First-principles data

When hexagonal Sc₆RuTe₂ (#189) is calculated with r2SCAN meta-GGA, the formation energy is -0.79 eV atom⁻¹.
When monoclinic Y₈TcSi₇O₂₈ (#8) is calculated with revTPSS, the formation energy is -3.12 eV atom⁻¹.
When half-Heusler zirconium nickel tin (#216) is calculated with r2SCANh, the formation energy is -0.80 eV atom⁻¹.
We ran r2SCAN+rVV10 on the sigma-phase Nb₂Ir(001) surface and found that its specific surface energy is 3.01 J/m2.
We ran RPBE on the cubic Pd₂AuHg(110) surface (#225) and found that its work function φ is 4.64 eV.
When orthorhombic Cs₂AgTaSe₄ (#70) is calculated with r2SCAN meta-GGA, the calculated Eg is 2.47 eV.
When rhombohedral Bi₆TeO₁₂ (#148) is calculated with r2SCAN meta-GGA, the formation energy of the most stable exchange antisite pair is 1.61 eV.
We ran DFT (PBEsol) on the (001) surface of CaNbO3 (Pnma) and found that its specific surface energy is 1.29 J/m2.